Within r²SCAN, Mg3Zn2In (P4/mmm) is found to have a bulk resistivity × MFP, c direction of 8.061 10⁻¹⁶ Ω m².

Ba3La (P-6m2) (lattice parameters set to Ba3Sr values) was studied in r²SCAN, where its bulk resistivity × MFP, c direction equals 38.73 10⁻¹⁶ Ω m².

LaPtGe2Si (I4mm) (lattice parameters set to LaNiGe2Si values) was studied in r²SCAN, where its bulk resistivity × MFP, c direction equals 39.20 10⁻¹⁶ Ω m².

Within GGA-PBEsol, NbTiB4 (P6/mmm) (lattice parameters set to ZrTiB4 values) is found to have a bulk resistivity × MFP, c direction of 9.410 10⁻¹⁶ Ω m².

Ta2CO (P3m1) (lattice parameters set to Ta2CN values) was studied in r2SCAN+D3(BJ), where its bulk resistivity × MFP, c direction equals 85.13 10⁻¹⁶ Ω m².

Within GGA-PBEsol, SrCd2Ag3 (P6/mmm) is found to have a bulk resistivity × MFP, c direction of 8.977 10⁻¹⁶ Ω m².

TiNbMo3 (R3m) was studied in r²SCAN, where its bulk resistivity × MFP, c direction equals 10.90 10⁻¹⁶ Ω m².

Within r²SCAN, LaCdZnAl2 (I-4m2) is found to have a bulk resistivity × MFP, c direction of 18.54 10⁻¹⁶ Ω m².